compound & symmetry & case & method & remark & result \\
\hline
freestanding (001)-oriented Hf₀.₅Zr₀.₅O₂ thin film 12 cation layers thick, cut from the ferroelectric orthorhombic Pca2_1 phase & - & polar axis c, Hf and Zr in alternate planes, with 1 × (OH⁻ added on the positive face and H⁺ added on the negative face) per 26 Å² cell & r2SCAN+rVV10 & not checked against measurements & layer-resolved ECoN, cation layer 1 from the positive (P+) polar surface 5.5; layer-resolved ECoN, cation layer 2 from the positive (P+) polar surface 6.8; layer-resolved ECoN, cation layer 3 from the positive (P+) polar surface 6.8; layer-resolved ECoN, cation layer 4 from the positive (P+) polar surface 6.8; layer-resolved ECoN, cation layer 5 from the positive (P+) polar surface 6.8; layer-resolved ECoN, cation layer 6 from the positive (P+) polar surface 6.8 \\
gas-phase reaction AlMe3(NCMe) → AlMe3 + MeCN & - & NCMe: acetonitrile & ωB97M(2)//PBE0-D3(BJ) & this method missed its lab check & bond strength as the dissociation enthalpy at T = 298 K 69.2 kJ mol⁻¹ \\
molecular N₂ at an interstitial site in a-InGaZnO₄ with a reduced density of 5.53 g/cm³ & - & charge 0, as an N2 molecule, with N bonded to no metal, and N bonded to no metal & r2SCAN meta-GGA & a learned potential made the glass & r(N–N) 1.094 Å; highest local vibrational mode frequency of the defect (harmonic, frozen host) 2398 cm⁻¹; mean QTAIM charge of those N atoms -0.04 e \\
ZrO₂ (polar orthorhombic Pca2₁) doped with Fe on 18.8% of the cation sublattice and charge-balanced by vacancies on 4.69% of O sites & - & stress-free, one quasi-random Zr26Fe6O61 cell, single domain, axis 1 the long one and 3 along the polarization as counted from fluorite & r2SCAN+rVV10 & not checked against measurements & stiffness coefficient C44 62 GPa; stiffness coefficient C55 41 GPa; stiffness coefficient C66 87 GPa \\
gas-phase reaction TiCl3(NCO) → TiCl3 + NCO & - & - & a collision-limit estimate on CCSD(T)//PBE0-D3(BJ) & not checked against measurements & log10(k∞,max/s⁻¹) at 200 °C -24.8; log10(k∞,max/s⁻¹) at 300 °C -17.2; log10(k∞,max/s⁻¹) at 400 °C -11.9 \\
α-quartz silica & P3₂21 & nitrogen substituting for oxygen & HSE06 hybrid DFT & the host's gap may be too narrow; not checked against measurements & trap level E_t − E_v (0/+) 1.33 eV; trap depth E_c − E_t (0/+) 6.49 eV; trap level E_t − E_v (-/0) 3.73 eV; trap depth E_c − E_t (-/0) 4.09 eV \\
fluorinated β-phase Ga₂O₃(010) with 11.6 F per square nanometre & - & reaction Ga* + 3 F* + 3 SiBr4(g) → Ga vacancy + GaBr3(g) + 3 SiFBr3(g) at a top Ga atom (originally bonded to 3 F and 2 O), 1.37 nm² cell & HSE06-D3(BJ)//r2SCAN+rVV10 & r2SCAN+rVV10 missed its lab check on which materials etch; the surface is metastable, as it has a lower form & overall reaction energy per atom removed 1.32 eV \\
In-Zn-O in the amorphous phase (In:Zn at. ratio 2:1) & - & O atom (bonded to 3 In and 1 Zn; 3.03 Å from the defect) (the higher in shift of 2 such) at interstitial H (charge -1; as H on metal; nearest metals Zn at 1.7 Å, In at 1.8 Å, Zn at 3.0 Å, In at 3.2 Å and In at 3.3 Å) & r2SCAN meta-GGA & not checked against measurements; a learned potential made the glass; usually not the lowest form at this charge; without the cell's charged background, about 0.2 eV higher per unit of positive charge; with the core hole its sign may differ & ΔE_B(O 1s, initial state) with respect to the pristine-film O average 0.30 eV; O 1s binding energy shift in the initial-state approximation, relative to the same atom without the defect 0.10 eV \\
hydrogenated silicon nitride glass (SiN:H, H atomic fraction 20%) represented by Si₄₄N₆₂H₂₆ & - & reaction Si-H + HF → Si-F + H2 of one molecule with one Si-H bond, at one 1.47 Å bond picked as typical, with the attacked Si bonded to H at 1.47, N at 1.74, N at 1.75 and N at 1.77 Å, and the leaving H to 1 Si, at the transition state & r2SCAN+rVV10 & the glass is a bond-switching model & partial-Hessian imaginary frequency (remaining host atoms fixed) 573 cm⁻¹; d(Si–H) between the attacked and leaving atoms 1.72 Å; Si···F separation of the attacked centre and the guest molecule's F 2.18 Å; d(F_molecule–H_transferred) 1.35 Å; r(H···H) between the transferring and leaving atoms 0.85 Å \\
interstitial H in amorphous In-Ga-Zn oxide (In:Ga:Zn = 3:2:1) & - & 174-atom sample no. 8, Fermi level at the conduction band minimum, against ½H2 & HISS & a learned potential made the glass; not checked against measurements & E_form (q = +1, most stable site) -0.61 eV; minimum E_form over sites (q = -1, non-hydride structures omitted at q = -1) -0.01 eV \\
the gas-phase dissociative ionization e⁻ + GeOBr → GeO + Br⁺ + 2 e⁻ & - & - & r2SCAN-D4//ωB97X-D3(BJ) & not checked against measurements & thermochemical threshold at 0 K 13.04 eV \\
the gas-phase dissociative ionization e⁻ + Ti(SiH3)(OMe)3 → Ti(OMe)3⁺ + SiH3 + 2 e⁻ & - & - & ωB97M-V//ωB97X-D3(BJ) & not checked against measurements & thermochemical threshold at 0 K 8.74 eV \\